DFT results

Within rev-vdW-DF2, CCHCHCO* → CHCHC* + CO* on Ru(10-11) is found to have a r‡(C–C), breaking bond of 1.80 angstrom, a modulus of the imaginary harmonic frequency of the transition structure on a rigid slab of 439 cm-1, a Bader charge on the adsorbate in the transition state (net) of -1.18 e and a zero-point energy correction to the forward activation energy of -0.10 eV.

the reaction CCN* → CN* + C* on Ir(211) was studied in rev-vdW-DF2, where its r‡(C–C), breaking bond equals 2.06 angstrom, its modulus of the imaginary harmonic frequency of the transition structure on a rigid slab equals 463 cm-1, its Bader charge on the adsorbate in the transition state (net) equals -0.89 e and its zero-point energy correction to the forward activation energy equals -0.07 eV.

Within rev-vdW-DF2, scission of surface-bound CC(O)CC(C)O into surface-bound CC(O)CCO and a carbon adatom on Mo(321) is found to have a r‡(C–C), breaking bond of 2.06 angstrom, a modulus of the imaginary harmonic frequency of the transition structure on a rigid slab of 391 cm-1, a Bader charge on the adsorbate in the transition state (net) of -3.76 e and a zero-point energy correction to the forward activation energy of -0.10 eV.